Q: What does ωB97X-D3(BJ) give for gaseous SeS2⁻ (doublet, anion of: selenium disulfide)?
A: The Hirshfeld charge of the selenium atom is -0.01 e, the Hirshfeld partial charge on each sulfur atom is -0.50 e, the integrated spin density on the Se atom (Hirshfeld partitioning) is 0.43 and the Hirshfeld spin density on each sulfur atom is 0.28.

Q: What does ωB97X-D3(BJ) give for gaseous SeI4 (name: selenium tetraiodide)?
A: The Hirshfeld charge of the selenium atom is 0.29 e, the minimum Hirshfeld charge on a single I atom is -0.25 e and the maximum I partial atomic charge (Hirshfeld) is 0.10 e.

Task: estimate the ωB97X-D3(BJ) result for gaseous SeOBr2⁻ (doublet, anion of: dibromooxoselenium).
Answer: Hirshfeld charge of the selenium atom 0.30 e, Hirshfeld charge of the oxygen atom -0.34 e, Hirshfeld partial charge on each bromine atom -0.48 e, integrated spin density on the Se atom (Hirshfeld partitioning) 0.56, integrated spin density on the O atom (Hirshfeld partitioning) 0.39 and Hirshfeld spin density on each bromine atom 0.03

Q: What does ωB97X-D3(BJ) give for gaseous SeCl(NH2) (name: amidochloroselenium)?
A: The Hirshfeld charge of the selenium atom is 0.15 e, the Hirshfeld charge of the chlorine atom is -0.17 e and the Hirshfeld partial charge on the amido ligand is 0.02 e.

Task: estimate the ωB97X-D3(BJ) result for gaseous Se(OH)(OEt) (name: ethoxo(hydroxo)selenium).
Answer: Hirshfeld charge of the selenium atom 0.21 e, total Hirshfeld charge on the hydroxido ligand -0.10 e and Hirshfeld charge of the OEt ligand -0.11 e